Simulation summary

DFT (PBE) run on aluminum (space group No. 225), under 16 GPa pressure finished: electronic DOS in a window of about ±0.2 eV centered on the Fermi energy = 0.338 states/eV per atom, avg. Fermi velocity vF = 14.78 10⁵ m/s
LDA (VWN) run on palladium (space group No. 225) finished: electronic DOS in a window of about ±0.2 eV centered on the Fermi energy = 2.244 states/eV per atom, avg. Fermi velocity vF = 2.791 10⁵ m/s
DFT (r2SCAN) run on VTaF (space group No. 8) finished: electronic DOS in a window of about ±0.2 eV centered on the Fermi energy = 0.437 states/eV per atom, avg. Fermi velocity vF = 4.298 10⁵ m/s
DFT (LDA) run on full-Heusler Co2MnSb (remark: doubtful) finished: electronic DOS in a window of about ±0.2 eV centered on the Fermi energy = 0.783 states/eV per atom, spin polarization near EF = -33.22 %
RPBE run on rock-salt titanium monocarbide (space group No. 225) finished: electronic DOS in a window of about ±0.2 eV centered on the Fermi energy = 0.150 states/eV per atom, avg. Fermi velocity vF = 5.736 10⁵ m/s
DFT (PBEsol) run on NbZrCN (space group No. 160), [11-20] axis strained uniaxially by +2% finished: electronic DOS in a window of about ±0.2 eV centered on the Fermi energy = 0.335 states/eV per atom, avg. Fermi velocity vF = 6.645 10⁵ m/s, strain energy = 5.670 meV per atom, uniaxial stress (tension positive) = 8.037 GPa
DFT (PBEsol) run on Ga4InAsSb4 (space group No. 160), -2% isotropic strain within the (0001) plane finished: electronic DOS in a window of about ±0.2 eV centered on the Fermi energy = 0.066 states/eV per atom, strain energy = 8.375 meV per atom, mean in-plane stress (negative in compression) = -2.316 GPa
DFT (r2SCAN) run on AlB2-type YB2 (space group P6/mmm), +2% biaxial strain in the (0001) plane finished: electronic DOS in a window of about ±0.2 eV centered on the Fermi energy = 0.275 states/eV per atom, avg. Fermi velocity vF = 6.516 10⁵ m/s, strain energy = 11.40 meV per atom, mean in-plane stress (negative in compression) = 7.436 GPa